[hybrid DFT (HSE06)] Sr₂CdSb₂ in Cmc2₁: calculated band gap = 1.24 eV
[DFT-PBEsol] CsAuH3 in I4/mmm: calculated widest gap near the Fermi level = 2.398 eV, calculated gap between filled and empty levels = 2.398 eV
[TASK] Ba3SiO5 in P-43m: median energy of the optical transitions = 12.07 eV
[hybrid DFT (HSE06)] Pb3SnSe4, (110) film, about 12 Å thick ({100} on the underlying cubic axes): calculated smallest direct gap = 1.158 eV